Calculations on MoO2Cl2 adsorbed on a full inhibitor layer of aniline (bound by aniline → aniline*; 0.9 per nm²) on amorphous Al2O3 with 7.2 × 10¹⁴ F atoms/cm² (1.11 nm² cell) with transition-state theory on ωB97M-V//r²SCAN+rVV10 (remark: not checked against measurements; one patch of a glass that a learned potential made; the slab has a lower form; with estimated vibrations) yield an Arrhenius E_des for intact molecular desorption at 400 °C of 0.88 eV, a log10 of the first-order rate constant for molecular desorption in s⁻¹ at 250 °C of 8.7, a log10 of the first-order rate constant for molecular desorption in s⁻¹ at 400 °C of 10.6 and a log10 of the first-order rate constant for molecular desorption in s⁻¹ at 550 °C of 11.8.